Computed values

compound & case & functional & remark & result \\
\hline
gas-phase reaction PbCl4 → PbCl3 + Cl & - & a collision-limit estimate on r²SCAN-D4//PBE0-D3(BJ) & not checked against measurements & log10(k∞,max/s⁻¹) at 200 °C -8.6; log10(k∞,max/s⁻¹) at 300 °C -4.0; log10(k∞,max/s⁻¹) at 400 °C -0.8 \\
an O vacancy in amorphous InGaZnO4 (cooled at 270 K/ps) & 168-atom sample no. 2 & r²SCAN + transition-state theory & a learned potential made the glass; not checked against measurements; corrected for the glass's own relaxation & log10(D [cm²/s]) (q = +2, T = 100 °C) -18.9; log10(D [cm²/s]) (q = +2, T = 200 °C) -15.1; log10(D [cm²/s]) (q = +2, T = 300 °C) -12.5; log10(D [cm²/s]) (q = +2, T = 400 °C) -10.7 \\